First-principles data

## W(110)-(2×1)-O (θ = 1/2, 3-fold hollow sites), surface W atom (bonded to O and 10 W; 1.2 Å below the surface's top heavy atom; one of 8 alike)
r2SCAN ΔSCF on r2SCAN+rVV10 geometries results
remark: its lab check passed, but had no case like this
W 4f7/2 XPS peak position on a Fermi-referenced binding-energy scale calibrated with one measured line: 31.50 eV
W 4f7/2 chemical shift referenced to the substrate's own W 4f7/2 line: 0.11 eV
W 4f7/2 initial-state shift vs. the substrate line: 0.26 eV
ΔBE_final(W 4f7/2) vs. substrate peak: -0.15 eV